DFT results

Formula; System; Method; Remark; Atoms-in-molecules (AIM) charge on the Nb undergoing attack [e]; Leaving O Bader charge [e]; Bader charge of the bromine from the molecule [e]; AIM charge on the hydrogen atom being transferred [e]
amorphous phase of Nb2O5; reaction Nb-O + HBr → Nb-Br + H-O of one molecule with one Nb-O bond, at one 2.15 Å bond picked for a low product, with the attacked Nb bonded to 6 O, and the leaving O to 3 Nb at angles of 100° and 103° to the bond, in the product; r²SCAN+rVV10; "a learned potential made the glass; other bonds change too; the molecule splits at another bond first; the attacked bond doesn't fully break"; 2.69; -1.28; -0.47; 0.66